Simulation summary

Crystal & Space group & Case & Method & Remark & Result \\
\hline
orthorhombic thorium(IV) selenide (ThSe₂) & Pnma & (011) surface plane, outermost layer Se, subsurface Se and Th & r2SCAN+rVV10 & - & isotropic surface stress f (tensile positive) 1.1 N/m \\
D022 VNi₃ & I4/mmm & neutral vacancy on the vanadium sublattice (v_V), μ_V at the V-rich limit & r2SCAN meta-GGA & - & defect formation energy (no ionic relaxation) 3.08 eV; change in total magnetization 0.0 Bohr magnetons \\
triclinic AgCu₃In₄Te₈ & P1 & - & r2SCAN+rVV10 & - & atomic volume 30.7 Å3/atom \\
AgCuAl2Se4 & I-42m & Al vacancy & r2SCAN with HSE06 band edges & further charges may be stable & number of unpaired electrons in the 0 charge state 3; number of unpaired electrons in the -1 charge state 2; number of unpaired electrons in the -3 charge state 0.00 \\
Na3Cd2AsO6 & C2/m & As vacancy & r2SCAN with HSE06 band edges & - & trap level E_t − E_v (-3/-2) 2.06 eV; trap depth E_c − E_t (-3/-2) 0.90 eV \\
W0.75Au0.25 & Im-3m & random alloy & r2SCAN meta-GGA & - & formation energy from the elements 0.35 eV per atom \\
monoclinic LuWO₄ & P2/c & (11-1) surface plane, outermost layer O, subsurface 2 O, from the bulk band edges & r2SCAN+U & - & ionization potential (IP) 5.12 eV \\
orthorhombic Ca₁₂Zn₅In & Immm & (011) surface plane, outermost layer Zn, subsurface 2 Ca & r2SCAN meta-GGA & - & electron work function 2.93 eV \\
monoclinic InGa₂As₃ & Cc & As interstitial (Asᵢ) & r2SCAN+rVV10 with HSE06 band edges & - & number of unpaired electrons in the +1 charge state 0.00; number of unpaired electrons in the 0 charge state 1 \\
rhombohedral dibismuth triselenide & R-3m & Zr-on-Bi substitution (Zr_Bi) & r2SCAN+rVV10 with HSE06 band edges & further charges may be stable & trap level E_t − E_v (0/+1) 0.82 eV; trap depth E_c − E_t (0/+1) 0.00 eV \\
hexagonal La2O3 & P-3m1 & Y on La's site next to interstitial O & r2SCAN meta-GGA & the host may rearrange around O_i(+2) & binding energy E_b (positive = bound) for Y_La (q = 0) + Oᵢ (q = +2) -> (Y_La–Oᵢ) (q = +2) 0.70 eV \\
monoclinic K₃Ta₂S₁₁ & C2/c & (100) surface plane, outermost layer K, subsurface S and S & r2SCAN+rVV10 & - & surface energy γ 0.21 J/m2 \\
Ba2O & P4/nmm & - & r2SCAN+rVV10 & - & repeat distance per layer in the bulk 9.49 Å; shortest interlayer contact 4.63 Å \\
orthorhombic nickelous sulfate (NiSO₄) & Cmcm & (001) surface plane, outermost layer half a layer of Ni, subsurface O, from the bulk band edges & r2SCAN+U & - & electron affinity 2.95 eV \\
Ag2BeGeSe4 & I-4 & interstitial H, in the growth that favours it most & r2SCAN with HSE06 band edges & - & formation energy ΔE_f with the Fermi level at the center of the bandgap 1.58 eV \\
tetragonal TiSn₂O₄ & P4₂/mbc & (100) surface plane, outermost layer Sn (out of SnO₂), subsurface 2 O (out of SnO₂) and Sn, from the bulk band edges & HSE06 hybrid DFT & - & ionization potential (IP) 4.71 eV \\
rhombohedral SrLaSbTe & R3m & vacancy on the Sb sublattice (V_Sb) & r2SCAN+rVV10 with HSE06 band edges & further charges may be stable & number of unpaired electrons in the +3 charge state 0.00; number of unpaired electrons in the +2 charge state 1; number of unpaired electrons in the +1 charge state 0.00 \\
Ba2Zn2F9 & Pnma & Ba and Zn on each other's sites, charge: 0 & r2SCAN meta-GGA & ends as another defect, in which an exchanged atom lies far from the site that it was given & defect formation energy E_form of a closely spaced antisite pair 1.95 eV \\
Cu₂Zn₀.₇₅Mn₀.₂₅SiS₄ & Pmn2₁ & randomly substituted solid solution & r2SCAN meta-GGA & - & mean magnitude of m_s(Mn) inside atomic spheres 4.15 Bohr magnetons \\
monoclinic Sr₂P₂S₆ & P2₁/c & H interstitial defect (Hᵢ) & HSE06 hybrid DFT & - & trap level E_t − E_v (-1/+1) 2.33 eV; trap depth E_c − E_t (-1/+1) 1.94 eV \\
orthorhombic Sr₂CaMoO₆ & Pmmn & - & r2SCAN meta-GGA & - & minimum Mo–O interatomic distance 1.86 Å; minimum Ca–O interatomic distance 2.23 Å; minimum Sr–O interatomic distance 2.56 Å \\
rutile germanium(IV) oxide & - & vacancy on the O sublattice (V_O) & r2SCAN with HSE06 band edges & further charges may be stable & 300 K emission peak width (FWHM) for capture of a VBM hole by the 0 charge state 0.70 eV \\
Ti3GaC & Cmcm & (010) surface, ending in 2 Ti over Ti & r2SCAN meta-GGA & - & electron work function 3.72 eV \\
chalcopyrite cadmium germanium diphosphide & I-42d & (110) surface plane, outermost layer P, subsurface CdGe & r2SCAN meta-GGA & - & E_CBM − E_SS (lowest unoccupied surface state) 0.32 eV; isotropic surface stress f (tensile positive) 0.8 N/m \\